DFT results

Q: What does r2SCAN give for C_N (next to 6 In) in ScInAlN3 (space group No. 164) (1 of 24 replaced) (remark: doubtful)?
A: The total magnetic moment per cell is 0.377 μB and the largest single-site spin moment (m_max) is 0.117 μB.

Task: estimate the LDA result for a sheet of 4Hb-TaSe2 (space group P63/mmc) (2 layers) (remark: doubtful).
Answer: work function Φ 5.66 eV

Q: What does RPBE give for the (101) surface of SrCu2As2 (space group I4/mmm) (11.6 Å film)?
A: The work function Φ is 4.48 eV.

Q: What does AM05 give for V_Hg^{0} in cubic CsHgCl3 (40-atom supercell, referenced to the pure elements)?
A: The E_f is 2.00 eV.

Q: What does r2SCAN give for the (010) surface of monoclinic Cu2GeS3 (space group Cc) (11.2 Å film)?
A: The ionization potential (IP) is 5.17 eV.

Q: What does PBE give for WSiC2(11-20) (space group No. 160) (film 9.3 angstroms in thickness)?
A: The mean NN distance is 1.905 angstrom, the height difference between the highest and lowest nuclei in the film is 8.073 angstrom and the min. internuclear distance is 1.806 angstrom.

Task: estimate the r2SCAN result for Hf_Zr^{0} in HfZrMo2Si2 (space group No. 26) (supercell size: 24 atoms).
Answer: density of electronic states g(E) within roughly 0.4 eV on either side of the Fermi level 0.419 states/eV per atom

Task: estimate the rev-vdW-DF2 result for TiSnSe2Te2 (space group Pm).
Answer: formation energy per atom -0.54 eV atom⁻¹